bare W(110), surface W atom (bonded to 2 H and 10 W, and to 2 B of the adsorbate; 0.1 Å above the adsorbate-free surface's top heavy atom) beside reacted B2H6 (split into BH3 (on W), BH2 (on W) and H (on W)), coverage 0.88 per nm²
functional: PBEsol ΔSCF on r²SCAN+rVV10 geometries
remark: its lab check passed, but had no case like this; other products may be lower
BE(W 4f7/2) relative to the Fermi edge with single-line experimental calibration: 31.41 eV
W 4f7/2 core-level shift with respect to the substrate line: 0.02 eV